tetragonal Cu4TiS4 (I-42m)
functional: r2SCAN+rVV10
formation enthalpy: -0.72 eV atom⁻¹

LaAg5 (P6/mmm)
functional: LDA
formation enthalpy: -0.16 eV atom⁻¹

MgAl2SiC3 (Pnma)
functional: r²SCAN
formation enthalpy: -0.18 eV atom⁻¹

orthorhombic YOsIr (Imma)
functional: r²SCAN
formation enthalpy: -0.59 eV atom⁻¹